Calculated properties

According to PET-MAD-S 1.6+D3(BJ) (machine-learned potential), Cd substituting for Li (site 1 of 2) in wurtz-kesterite ZnLi2GeSe4 (on 1 of 8 sublattice sites) has an energy of substitution of 1.42 eV.

At the TM level, Br substituting for O in cubic Sc2O3 in Ia-3 (1 in 24) (remark: doubtful: it includes the strain energy of another functional's geometry) shows an energy of substitution of 6.18 eV.

At the HSE level, Si substituting for In (next to 3 As and 1 Sb) in GaIn3AsSb3 in R3m, rhombohedral (on 1 of 12 sublattice sites) shows an energy of substitution of 1.67 eV.

According to r2SCAN+rVV10, In substituting for Ni in NiV3 in Pm-3n, cubic (on 1 of 8 sublattice sites) has an energy of substitution of 1.63 eV.

At the GGA-PBEsol level, Pd substituting for Zr in ZrNi2Si2 in I4/mmm (1 in 5) shows an energy of substitution of 3.08 eV.

According to HSE, Ca substituting for Sr in infinite-layer CuSrO2 (on 1 of 8 sublattice sites) has an energy of substitution of -0.16 eV.

According to r²SCAN, Zn substituting for In in GaIn2AsSb2 in I-4m2, tetragonal (on 1 of 10 sublattice sites) (remark: doubtful) has an energy of substitution of 0.46 eV.

At the GGA-PBEsol level, Cr substituting for W in W2C in Pbcn (1 in 16) shows an energy of substitution of 0.04 eV.